Computed values

Q: What does RPBE give for an isolated Ta adatom on Mo(110) under 3% biaxial tensile strain (remark: not checked against measurements)?
A: The minimum activation energy for surface diffusion by hopping is 0.544 eV.

Q: What does RPBE give for a single N adatom on Ag(100) (remark: the same calculation in r2SCAN+rVV10 missed its lab check on barriers)?
A: The minimum activation energy for surface diffusion by hopping is 0.769 eV.

Q: What does r2SCAN+rVV10 give for a single P adatom on Al(100) (remark: this method missed its lab check on barriers)?
A: The minimum activation energy for surface diffusion by hopping is 0.988 eV.

Task: estimate the HSE06//r2SCAN+rVV10 result for an Au adatom on bare InAs(110) (remark: the same calculation in r2SCAN+rVV10 missed its lab check on barriers; the adatom is metastable, as it's lower once it enters or rearranges the surface; the program warned about an electronic state).
Answer: minimum activation energy for surface diffusion by hopping 0.138 eV

Task: estimate the r2SCAN+rVV10 result for a single Ru adatom on W-substituted Cu(100) (W in 1/4 of the top layer) (remark: not checked against measurements; a lower site may have been missed; the adatom is metastable, as it's lower once it enters or rearranges the surface; it may sink or react before it hops; the adatom is partly embedded, or the surface buckles under it; the added element's arrangement is assumed).
Answer: minimum activation energy for surface diffusion by hopping 0.642 eV and E<sub>a</sub> for exchange with a surface atom 0.675 eV

Task: estimate the r2SCAN+rVV10 result for a single Ag adatom on Ir(111) under 3% of biaxial tension (remark: not checked against measurements; the program warned about an electronic state).
Answer: minimum activation energy for surface diffusion by hopping 0.125 eV

Task: estimate the r2SCAN+rVV10 result for a single Ti adatom on Ru(10-10) (remark: this method missed its lab check on barriers; the slab's magnetism may be an artefact).
Answer: minimum activation energy for surface diffusion by hopping 0.121 eV and second-lowest directional hopping barrier for surface diffusion 1.057 eV

Q: What does r2SCAN+rVV10 give for a single Y adatom on Pt(111) (remark: this method missed its lab check on barriers; the program warned about an electronic state)?
A: The minimum activation energy for surface diffusion by hopping is 0.145 eV.

Q: What does PBEsol give for an isolated Co adatom on Rh(111) under 1.5% biaxial tensile strain (remark: not checked against measurements)?
A: The minimum activation energy for surface diffusion by hopping is 0.247 eV.